Simulation summary

TiSi₂ (titanium disilicide) (space group Fddd), P bound to the Ti vacancy, P with 7 Si and 4 Ti neighbors, one Si having left its site to become an antisite on the Ti sublattice | r²SCAN (remark: not checked against measurements; a lower, broken-up form of the interstitial isn't counted) | vacancy trapping energy of interstitial phosphorus neglecting zero-point energy (positive when trapping is favorable): 2.12 eV | interstitial P–vacancy binding energy including zero-point energy (positive = attractive): 2.13 eV